Simulation summary

| Formula | Space group | Theory | Result |
|---|---|---|---|
| Na2UO4 | Pbam | r2SCAN, of the electrons alone, at long wavelengths | optical birefringence 0.471; index of refraction (n) 1.892 |
| triclinic Ge4Se3S | #2 | Boltzmann equation in r2SCAN+D4 | relative coherence contribution to the lattice thermal conductivity at 300 K (BTE, r2SCAN) 3.00 %; average lattice thermal conductivity at 300 K from the Boltzmann transport equation with r2SCAN 3.88 W m⁻¹ K⁻¹; mean relative phonon linewidth at 300 K (dispersion-corrected r2SCAN) 1.0 %; r2SCAN BTE phonon thermal conductivity κ_ph in the direction of poorest heat conduction at 300 K 1.37 W m⁻¹ K⁻¹; maximum-to-minimum directional phonon thermal conductivity ratio at 300 K from vdW-corrected r²SCAN 5.1 |
| tetragonal AgMg2AlTe4 | #121 | G₀W₀@r2SCAN, with spin-orbit coupling where it matters, averaged at 300 K, over all directions | average electron effective mass m_e* from G0W0 0.168 m_0 |
| Y2PtGe | P21/m | r2SCAN, from the optical spectrum | intraband plasma frequency 2.14 eV |
| beta-lithium metatitanate | - | r2SCAN | magnetization M 0.00 μB/atom |
| Hf2ZrO | Cc | r2SCAN | λ_ep⟨(ħω)²⟩ with the r²SCAN functional 104 meV²; ω_log (r2SCAN) 16.5 meV; J_d (clean limit) 0.00 MA/cm² |
| monoclinic Hf3TiSn4O12 | #6 | r2SCANh | static k value 25.1 |
| Heusler Co2FeGa (331) | - | r2SCAN | work function 4.39 eV |
| rhombohedral Ba4ZrO6 | #167 | r2SCAN | theoretical density 6.05 g/cm^3; energy above the lowest-energy combination of other phases 53 meV per atom; energy of cohesion 5.91 eV per atom |
| olivine magnesium orthosilicate | - | HSE06, on the structure from r2SCAN+U | high-frequency dielectric constant (HSE06) 2.69 |
| Li4AlCr3O8 | P2/m | r2SCAN+U | formation enthalpy -2.57 eV per atom |
| rhombohedral VCo2Ni | #166 | PBEsol | shear elastic modulus 136 GPa; Young's modulus E 345 GPa |
| orthorhombic Cu2ZnSiSe2S2 | #31 | r2SCAN | magnetization M 0.00 μB/atom |
| Mg2CdZn2Te5 | I-4m2 | r2SCAN+rVV10 | lattice thermal conductivity along the most conductive direction at 300 K (BTE, r2SCAN) 6.46 W m⁻¹ K⁻¹ |
| monoclinic La3SnTe2 | #15 | r2SCAN+rVV10 | volume per atom 34.5 Å³ per atom |
| O1-CoO2 | P-3m1 | Boltzmann equation in r2SCAN+U+rVV10 | wave-like tunneling fraction of the lattice thermal conductivity at 300 K from the Boltzmann transport equation with r2SCAN+U 0.06 %; mean relative phonon linewidth at 300 K (BTE, r2SCAN+U) 0.30 % |
| ilmenite-type sodium niobate | #148 | r2SCAN | phononic thermal conductivity κ_ph parallel to the crystallographic a axis at 300 K from the BTE at the r2SCAN level 6.12 W m⁻¹ K⁻¹; r2SCAN lattice thermal conductivity κ_L in the b direction at 300 K from the phonon Boltzmann equation 6.12 W m⁻¹ K⁻¹; lattice thermal conductivity κ_L in the c direction at 300 K from the phonon BTE with the r2SCAN functional 2.91 W m⁻¹ K⁻¹; phonon MFP at 50% of cumulative κ_L at 300 K from the Boltzmann transport equation with r2SCAN 22.9 nm; isotopically pure average lattice thermal conductivity at 300 K (r2SCAN, BTE) 5.05 W m⁻¹ K⁻¹; Γ_4ph/Γ_total of heat-carrying phonons at 300 K (r2SCAN, BTE) 7.0 % |
| tetragonal BaCdF4 | #141 | HSE06 | calculated E_g^dir 6.48 eV |
| orthorhombic AlI3Cl4 (011) | #31 | r2SCAN+rVV10 | E_surf 0.11 J/m2 |
| Sc6FeAs2 | P-62m | r2SCAN+rVV10 | theoretical density 4.44 g/cm^3; energy above the lowest-energy combination of other phases 24 meV per atom; energy of cohesion 4.79 eV per atom; N(E_F) 0.77 per eV per atom |
| hexagonal Ti2SiN | #194 | r2SCAN | product λ⟨ω²⟩ of EPC constant and mean square phonon frequency in r2SCAN, with any SOC correction 446 meV²; logarithmic average phonon frequency ω_log in r2SCAN, including any spin-orbit correction 30.6 meV; J_d (clean limit) 0.00 MA/cm² |
| orthorhombic BaSrMgAs2 | #36 | Boltzmann equation in r2SCAN+rVV10 | relative coherence contribution to the lattice thermal conductivity at 300 K (BTE, r2SCAN) 3.66 %; lattice thermal conductivity anisotropy ratio κ_max/κ_min at 300 K (BTE, r2SCAN) 1.82; r2SCAN BTE phonon thermal conductivity κ_ph in the direction of poorest heat conduction at 300 K 1.80 W m⁻¹ K⁻¹; average phonon broadening relative to mode frequency at 300 K from the BTE with the r2SCAN functional 1.45 %; direction-averaged lattice thermal conductivity κ_L at 300 K from dispersion-corrected r2SCAN 2.53 W m⁻¹ K⁻¹ |
| rhombohedral Zr2NiAl3 (02-21) | #166 | r2SCAN | work function 3.94 eV |
| tetragonal NdZnSbO | #129 | Boltzmann equation in r2SCAN | relative coherence contribution to the lattice thermal conductivity at 300 K (BTE, r2SCAN) 4.00 %; lattice thermal conductivity anisotropy ratio κ_max/κ_min at 300 K (BTE, r2SCAN) 2.09; r2SCAN BTE phonon thermal conductivity κ_ph in the direction of poorest heat conduction at 300 K 1.98 W m⁻¹ K⁻¹; average phonon broadening relative to mode frequency at 300 K from the BTE with the r2SCAN functional 2.50 %; average lattice thermal conductivity at 300 K from the Boltzmann transport equation with r2SCAN 3.42 W m⁻¹ K⁻¹; mean phonon thermal conductivity κ_ph at 300 K and 20 nm grain size calculated with the r2SCAN functional 1.87 W m⁻¹ K⁻¹ |